Calculated properties

According to r²SCAN, S2Sc3 (R-3m, #166) has a density of 3.38 g cm⁻³, a formation energy ΔEcp relative to the most competing phases of 8 meV/atom, a cohesive energy Ec of 5.29 eV atom⁻¹ and a density of states at the Fermi energy of 0.56 per eV per atom.